Simulation summary

A15 IrMo3, at 5 GPa / WC / electronic DOS in a window of about ±0.2 eV centered on the Fermi energy: 1.106 states/eV per atom
ZrTiPbN2 (Cmcm), on the lattice of ZrTiPbO2 / optB88-vdW / electronic DOS in a window of about ±0.2 eV centered on the Fermi energy: 0.407 states/eV per atom
Hf2CSn MAX phase, +2.25% shear, axes [1-100] and [0001] / optB88-vdW / electronic DOS in a window of about ±0.2 eV centered on the Fermi energy: 0.376 states/eV per atom
AgSr2 (I4/mmm, tetragonal) / WC (remark: doubtful) / electronic DOS in a window of about ±0.2 eV centered on the Fermi energy: 0.969 states/eV per atom
NiRu5 (P-6m2, hexagonal) / AM05 / electronic DOS in a window of about ±0.2 eV centered on the Fermi energy: 0.948 states/eV per atom
GaAgV2 (P4/mmm, tetragonal) / WC / electronic DOS in a window of about ±0.2 eV centered on the Fermi energy: 0.970 states/eV per atom / Fermi-surface average of v_F: 3.041 10⁵ m/s
CsCdBi (P4/nmm), +3.6% shear strain between [100] and [001] / r2SCAN+SOC / electronic DOS in a window of about ±0.2 eV centered on the Fermi energy: 0.119 states/eV per atom
SnNiCa (P4/nmm, tetragonal) / OFR2 / electronic DOS in a window of about ±0.2 eV centered on the Fermi energy: 0.718 states/eV per atom
RuRb2ClBr5 (I4mm, tetragonal) / vdW-DF2 / electronic DOS in a window of about ±0.2 eV centered on the Fermi energy: 0.667 states/eV per atom / spin polarisation of the electronic states near the Fermi level: -99.87 % / maximum local spin moment: 1.398 Bohr magnetons
YSi2 (I4/mmm) / OFR2 / electronic DOS in a window of about ±0.2 eV centered on the Fermi energy: 0.346 states/eV per atom / Fermi-surface average of v_F: 7.835 10⁵ m/s
In2Mg2Sr (I4/mmm, tetragonal) / BEEF-vdW / electronic DOS in a window of about ±0.2 eV centered on the Fermi energy: 0.470 states/eV per atom
Pb3SnC2Ge2 (Pmm2, orthorhombic), (001) plane strained biaxially by +1.6%, remaining dimensions unchanged / PBEsol / electronic DOS in a window of about ±0.2 eV centered on the Fermi energy: 0.293 states/eV per atom / ΔE vs. the undeformed cell: 5.135 meV atom⁻¹ / average in-plane stress (tensile positive): 2.071 GPa
AgRh2La2 (P2/m, monoclinic), (001) plane strained biaxially by +2.4%, remaining dimensions unchanged / BEEF-vdW / electronic DOS in a window of about ±0.2 eV centered on the Fermi energy: 0.582 states/eV per atom
ZrTe (P-6m2), +0.75% uniaxial strain along [11-20] / WC / electronic DOS in a window of about ±0.2 eV centered on the Fermi energy: 0.171 states/eV per atom / Fermi-surface average of v_F: 2.550 10⁵ m/s / ΔE vs. the undeformed cell: 0.381 meV atom⁻¹ / uniaxial stress (+ tensile, − compressive): 0.653 GPa
Ag4ScY (Cmmm, orthorhombic) / r2SCAN / electronic DOS in a window of about ±0.2 eV centered on the Fermi energy: 0.385 states/eV per atom / isotropically averaged Drude plasma energy: 4.079 eV / ρ × λ (directional average): 18.52 10⁻¹⁶ Ω m²
GaZnY (P63mc, hexagonal), at 8 GPa / PBEsol / electronic DOS in a window of about ±0.2 eV centered on the Fermi energy: 0.163 states/eV per atom